First-principles data

Formula  Case  Theory  Remark  Transition-state level on the energy profile, with the gas-phase reactant as zero [eV]
reaction Ru(cymene)(chd)* → Ru(cyclo[CH2CHCHCHCHCH])(cymene)* + H* on Ru(0001) precovered with 5.7 CO per nm²  1.59 nm² cell, chd: 1,3-cyclohexadiene, cymene: p-cymene  RPBE//rev-vdW-DF2  any barrier to entering the layer is left out  2.13